First-principles data

W (110), bare, reaction Al(iBu)3 → C12H26Al* + H* (by C-H scission; Al(iBu)3 = triisobutylaluminium) at a full inhibitor layer of (dimethylamino)trimethylsilane (bound by SiMe3(NMe2) → SiC5H14N* + ½ H2; 2.0 per nm²), 1.48 nm² slab cell, gas phase at 10 Pa
functional: transition-state theory on r²SCAN+rVV10
remark: not checked against measurements; assumes that the H is carried off; the inhibitors move aside, over an unknown barrier; with estimated vibrations
lg(r_net / s⁻¹) per site, competing pathways excluded, T = 150 °C: -11.2
lg(r_net / s⁻¹) per site, competing pathways excluded, T = 250 °C: -9.8
lg(r_net / s⁻¹) per site, competing pathways excluded, T = 350 °C: -8.8

amorphous Si3N4 with surface densities of 4.3 NH2 and 4.3 NH per nm², (cyclopentadienyl)tris(dimethylamido)hafnium adsorbed, supercell area of 1.16 nm²
functional: transition-state theory on ωB97M-V//r²SCAN+rVV10
remark: not checked against measurements; a lower, reacted state exists; one patch of a glass that a learned potential made; the slab has a lower form
kB T² d ln k_des/dT for molecular desorption at 250 °C: 1.10 eV
log10[k_des,mol (s⁻¹)] at 150 °C: 6.1
log10[k_des,mol (s⁻¹)] at 250 °C: 8.6
log10[k_des,mol (s⁻¹)] at 350 °C: 10.3
log10[k_des,mol (s⁻¹)] at 450 °C: 11.5

clean TiN(100), reaction [C11H19O2]* + Ru(EtCp)2 → EtCp* + [C11H19O2]Ru(EtCp)* (Ru(EtCp)2 = bis(ethylcyclopentadienyl)ruthenium) at a full inhibitor layer of 2,2,6,6-tetramethyl-3,5-heptanedione (enol) (bound by Hthd → C11H19O2* + ½ H2; 1.7 per nm²), less one molecule per cell,, 1.78 nm² slab cell, gas phase at 10 Pa
functional: transition-state theory on optB88-vdW//r²SCAN+rVV10
remark: not checked against measurements; from a constrained structure, not a true saddle; its electronic state is in doubt; the final products' energy is unknown; with estimated vibrations
lg(r_net / s⁻¹) per site, competing pathways excluded, T = 150 °C: -51.7
lg(r_net / s⁻¹) per site, competing pathways excluded, T = 250 °C: -39.7
lg(r_net / s⁻¹) per site, competing pathways excluded, T = 350 °C: -33.3

a-HfO2 (6.7 OH/nm²), trichloro(cyclopentadienyl)hafnium adsorbed on a full inhibitor layer of acetic acid (bound by AcOH + OH* → C2H3O2* + H2O; 6.7 per nm²), supercell area of 1.19 nm²
functional: optB88-vdW//r²SCAN+rVV10
remark: not checked against measurements; one patch of a glass that a learned potential made
adsorption energy for molecular (undissociated) adsorption, negative if favorable: -1.18 eV

Cu (111), bare, dimethylbis(methylcyclopentadienyl)hafnium adsorbed on a full inhibitor layer of butanethiol (bound by BuSH → C4H9S* + ½ H2; 6.1 per nm²), less one molecule per cell,, 1.48 nm² slab cell, gas phase at 10 Pa
functional: transition-state theory on r²SCAN+rVV10
remark: not checked against measurements; with estimated vibrations
log10 of the equilibrium fractional coverage of the molecular (non-dissociated) precursor state at 250 °C, ignoring its reactions: -9.0

bare TaN(100) (cubic, distorted), HfCl4 adsorbed on a full inhibitor layer of pyridine (bound by pyridine → C5H4N* + ½ H2; 5.2 per nm²), less one molecule per cell,, supercell area of 1.54 nm²
functional: transition-state theory on r²SCAN+rVV10
remark: not checked against measurements; the ideal slab's distortion is peculiar to this cell; with estimated vibrations
kB T² d ln k_des/dT for molecular desorption at 250 °C: 2.08 eV
log10 of the pre-exponential for desorption of the adsorbed molecule without reaction, in s⁻¹, at 250 °C: 18.0
log10[k_des,mol (s⁻¹)] at 150 °C: -6.8
log10[k_des,mol (s⁻¹)] at 250 °C: -2.1
log10[k_des,mol (s⁻¹)] at 350 °C: 1.1

a-SiO2 (4.1 OH/nm²), reaction [C4H9O3P]H* + Hf(MeCp)2Me(OMe) → [C4H9O3P]Hf(MeCp)2(OMe)* + CH4 (Hf(MeCp)2Me(OMe) = methoxo(methyl)bis(methylcyclopentadienyl)hafnium) at a full inhibitor layer of butylphosphonic acid (bound by BuPO3H2 + OH* → PC4H10O3* + H2O; 3.4 per nm²), 1.45 nm² slab cell, gas phase at 10 Pa
functional: transition-state theory on ωB97M-V//r²SCAN+rVV10
remark: not checked against measurements; a spectator ligand has slipped on or left its metal; from a constrained structure, not a true saddle; one patch of a glass that a learned potential made; the separated products may be too high; the slab has a lower form; the top may be a constrained point on the way into the layer; with estimated vibrations
lg(r_net / s⁻¹) per site, competing pathways excluded, T = 150 °C: -7.0
lg(r_net / s⁻¹) per site, competing pathways excluded, T = 250 °C: -6.2
lg(r_net / s⁻¹) per site, competing pathways excluded, T = 350 °C: -5.7

Si0.5Ge0.5(100) carrying OH on the Si and H on the Ge of each dimer, alternately on either side of the row, reaction Ge-H* + MoCl5 → Ge-MoCl4* + HCl, 1.22 nm² slab cell, gas phase at 10 Pa
functional: transition-state theory on HSE06-D3(BJ)//r²SCAN+rVV10
remark: r2SCAN+rVV10 missed its lab check on sticking probabilities; a higher saddle may lie on the way; an unconfirmed saddle; its electronic state is in doubt; one random arrangement of the alloy; with estimated vibrations
lg(r_net / s⁻¹) per site, competing pathways excluded, T = 150 °C: 4.0
lg(r_net / s⁻¹) per site, competing pathways excluded, T = 250 °C: 4.1
lg(r_net / s⁻¹) per site, competing pathways excluded, T = 350 °C: 4.1
lg(r_net / s⁻¹) per site, competing pathways excluded, T = 450 °C: 4.1

Mo (110), bare, reaction Si(OH)(OtBu)3 → Si(OtBu)3* + OH* (Si(OH)(OtBu)3 = tris(tert-butoxy)(hydroxy)silane) at a full inhibitor layer of butanethiol (bound by BuSH → C4H9S* + ½ H2; 5.9 per nm²), less one molecule per cell,, 1.54 nm² slab cell, gas phase at 10 Pa
functional: transition-state theory on r²SCAN+rVV10
remark: not checked against measurements; a structure isn't fully relaxed; a surface atom is drawn up, over an unknown barrier; from a constrained structure, not a true saddle; the final products' energy is unknown; with estimated vibrations
lg(r_net / s⁻¹) per site, competing pathways excluded, T = 150 °C: -85.1
lg(r_net / s⁻¹) per site, competing pathways excluded, T = 250 °C: -69.5
lg(r_net / s⁻¹) per site, competing pathways excluded, T = 350 °C: -58.9

amorphous MoO3 with 4.1 OH per nm² (a model of molybdenum's native oxide), reaction [C2H5O]* + MoO2Cl2 → Cl* + [C2H5O]MoO2Cl at a full inhibitor layer of ethanol (bound by EtOH + OH* → C2H5O* + H2O; 3.4 per nm²), less one molecule per cell,, 1.46 nm² cell
functional: ωB97M-V//r²SCAN+rVV10
remark: not checked against measurements; in the adsorbed product the ligand only bridges to the surface; one patch of a glass that a learned potential made
final-state energy with products adsorbed, relative to reactants at infinite separation: -0.84 eV

bare Ru(10-10), reaction Ru(EtCp)2 → C14H17Ru* + H* (by C-H scission; Ru(EtCp)2 = bis(ethylcyclopentadienyl)ruthenium) at a full inhibitor layer of aniline (bound by aniline → C6H6N* + ½ H2; 3.3 per nm²), less one molecule per cell,, 0.92 nm² cell
functional: rev-vdW-DF2//r²SCAN+rVV10
remark: not checked against measurements; crowded by its periodic images; its electronic state is in doubt; r2SCAN+rVV10's magnetism here may be an artefact
Ea from the adsorbed state: 0.50 eV

native oxide of tungsten, modeled as amorphous WO3 with 4.1 OH per nm², HfCl4 adsorbed on a full inhibitor layer of trimethoxy(propyl)silane (bound by Si(nPr)(OMe)3 + H* → SiC5H13O2* + CH4O; 2.0 per nm²), 1.46 nm² slab cell, gas phase at 10 Pa
functional: transition-state theory on HSE06-D3(BJ)//r²SCAN+rVV10
remark: not checked against measurements; one patch of a glass that a learned potential made; with estimated vibrations
log10 of the equilibrium fractional coverage of the molecular (non-dissociated) precursor state at 250 °C, ignoring its reactions: -4.9